{"compound": "Ca2PtCuAl4", "space_group": "Amm2", "method": "PBEsol", "lowest optical phonon at the zone centre (negative if imaginary) [cm⁻¹]": 106.5}
{"compound": "A15 Nb3Pt", "method": "r²SCAN", "energy of formation [eV/atom]": -0.46}
{"compound": "tetragonal ordered TiIn0.5Al0.5", "space_group": "P4/mmm", "system": "(100) biaxial strain, ε = +0.8%", "method": "PBEsol", "density of states within about 0.2 eV of the Fermi level [states/eV per atom]": 0.843, "mean Fermi velocity [10⁵ m/s]": 3.084, "energy relative to the unstrained cell [meV/atom]": 1.595, "mean in-plane stress, positive in tension [GPa]": 1.772}
{"compound": "monoclinic YScNb3C4", "space_group": "Cm", "system": "(001) biaxial strain, ε = +2.4%", "method": "HISS", "density of states within about 0.2 eV of the Fermi level [states/eV per atom]": 0.258}
{"compound": "trigonal In4NAsSb2", "space_group": "P3m1", "method": "HSE06", "density of states within about 0.2 eV of the Fermi level [states/eV per atom]": 0.138}
{"compound": "L12 TiCo3", "method": "PBEsol", "remark": "doubtful", "density of states within about 0.2 eV of the Fermi level [states/eV per atom]": 1.144, "spin polarisation near the Fermi level [%]": -68.67}
{"compound": "Co2AgCu", "space_group": "R-3m", "system": "spins up-up-down-down", "method": "WC", "net moment [μB/atom]": 0.00}
{"compound": "In3BN2P2", "space_group": "P3m1", "system": "-3.6% biaxial strain in the (0001) plane, other dimensions held", "method": "r²SCAN", "density of states within about 0.2 eV of the Fermi level [states/eV per atom]": 0.097, "energy relative to the unstrained cell [meV/atom]": 35.09, "mean in-plane stress, positive in tension [GPa]": -9.608}
{"compound": "beta-Ga2Se3", "space_group": "Cc", "system": "+1% uniaxial strain along [010], other dimensions held", "method": "SevenNet-0 (machine-learned potential)", "energy relative to the unstrained cell [meV/atom]": 0.339, "uniaxial stress, positive in tension [GPa]": 0.410}
{"compound": "hexagonal CuCrO2", "space_group": "P63/mmc", "system": "parallel spins", "method": "AM05", "net moment [μB/atom]": 0.75}
{"compound": "tetragonal Y4RuNi3", "space_group": "P4/mmm", "method": "PBEsol", "density of states within about 0.4 eV of the Fermi level [states/eV per atom]": 0.566}
{"compound": "orthorhombic BaSr2Li4", "space_group": "Immm", "method": "HISS", "remark": "doubtful: it relaxed to a cell whose proportions differ from the given one's by over 8%", "density of states within about 0.2 eV of the Fermi level [states/eV per atom]": 0.683}
{"compound": "ZrTaFe3Co", "space_group": "R3m", "method": "PET-OMat-S (machine-learned potential)", "energy of formation [eV/atom]": -0.23}
{"compound": "IrBiSe", "space_group": "P213", "system": "+0.8% uniaxial strain along [111]", "method": "PBEsol", "volume [Å³/atom]": 20.9}
{"compound": "tetragonal Fe4Al3", "space_group": "I4/mmm", "method": "BLYP", "net moment [μB/atom]": 1.10}
{"compound": "MgH12TeO9", "space_group": "R3", "method": "evGW0@r2SCAN", "calculated smallest direct gap [eV]": 7.280}